First-principles data

With r2SCAN with semicore states, we obtain for an O atom (bonded to 2 Ga and 1 Zn at 1.79 to 1.91 Å) in amorphous InGaZnO4 of low density (5.24 g/cm³) (defect-free, quenched sample 3) (remark: such values missed their lab check; a learned potential made the glass) a ¹⁷O NMR quadrupolar coupling parameter C_Q of 3.63 MHz.